Computed values

[DFT (r2SCAN)] diamond cubic Si (Fd-3m), Zn on Si's site next to interstitial Cu, in its lowest form at each charge: lowest principal value of the elastic dipole (positive if it expands the crystal) (charge -1, Fermi level at the valence band top) = 2.6 eV, middle principal value of the elastic dipole (positive if it expands the crystal) (charge -1, Fermi level at the valence band top) = 2.6 eV, highest principal value of the elastic dipole (positive if it expands the crystal) (charge -1, Fermi level at the valence band top) = 5.3 eV
[hybrid DFT (HSE06)] zincblende SiC, interstitial carbon (C_{i}), in its lowest form at each charge (remark: the spin is unsure; not checked against measurements): lowest principal value of the elastic dipole (positive if it expands the crystal) (charge 0) = 14.2 eV, middle principal value of the elastic dipole (positive if it expands the crystal) (charge 0) = 14.2 eV, highest principal value of the elastic dipole (positive if it expands the crystal) (charge 0) = 28.2 eV
[DFT (PBEsol)] monoclinic HfO2 (P21/c), S on O's site next to a vacancy of O, in the lowest form on its migration path (remark: a rival form or path lies close; not checked against measurements): lowest principal value of the elastic dipole (positive if it expands the crystal) (charge 0) = -4.3 eV, middle principal value of the elastic dipole (positive if it expands the crystal) (charge 0) = 3.1 eV, highest principal value of the elastic dipole (positive if it expands the crystal) (charge 0) = 18.3 eV
[DFT (r2SCAN)] wurtzite AlN, hafnium-vacancy pair (Hf_{Al}–V_{Al}), in the lowest form on its migration path (remark: a rival form or path lies close; not checked against measurements): lowest principal value of the elastic dipole (positive if it expands the crystal) (charge -2, Fermi level at the valence band top) = -12.8 eV, middle principal value of the elastic dipole (positive if it expands the crystal) (charge -2, Fermi level at the valence band top) = 26.9 eV, highest principal value of the elastic dipole (positive if it expands the crystal) (charge -2, Fermi level at the valence band top) = 29.8 eV